DFT results

formula  case  theory  remark  stable charge state for EF from EV to EC in Si0.5Ge0.5 [e]
unbroken Si–Si bond near the interface of SiO2 with relaxed Si0.5Ge0.5(001)  0.5 Å into the Si0.5Ge0.5 from interface 1, at a site bonded to 1 Ge + 1 O + 2 Si  r²SCAN  one site in one model; shallow levels aren't counted  0.00